Task: estimate the HSEsol result for Ca2ZnCoSi4O12 (C2) (remark: doubtful: it includes the strain energy of another functional's geometry).
Answer: E_mix (ref. CaCoSi2O6 and CaZnSi2O6, both C2/c) 2.910 meV atom⁻¹